[vdW-DF-cx] PdAu₂F₅ [C2/m] (remark: doubtful: the average over energy may be far from the value at the Fermi level itself, and can even change the other way): density of states within about 0.2 eV of the Fermi level = 0.366 states/eV per atom
[DFT-PBEsol] FeIr₂ [Fmmm]: net moment = 0.00 μB/atom
[DFT-PBEsol] Sc₄FeIr [P4/mmm]: volume = 18.9 Å³/atom
[DFT-r2SCAN] Ti2IrRh5 [I4/mmm]: lattice constant a = 5.411 Å, lattice constant c = 7.679 Å, density = 11.85 g/cm³, mean distance to the nearest neighbour = 2.706 Å